{"formula": "In2SeS", "case": "two-dimensional crystal, +0.5% in-plane biaxial strain", "xc": "PW91", "calculated smallest valence-to-conduction band gap at the same k-point [eV]": 1.548}
{"formula": "1T-SnSe2", "sg": "P-3m1", "case": "+3% uniaxial strain along [1-100]", "xc": "SevenNet-0+D3(BJ) (machine-learned potential)", "strain energy [meV per atom]": 4.049, "uniaxial stress (tension positive) [GPa]": 1.742}
{"formula": "Ta3VO10", "sg": "Pm, monoclinic", "case": "under biaxial strain of -0.75% in the (100) plane", "xc": "r2SCAN", "strain energy [meV per atom]": 2.102, "⟨σ_∥⟩ (tension positive) [GPa]": -3.376}
{"formula": "Ba3Ti2SnO9", "sg": "Cmmm, orthorhombic", "case": "uniaxially strained by +1.2% along [100]", "xc": "PBE", "mean atomic volume [Å³/atom]": 13.6}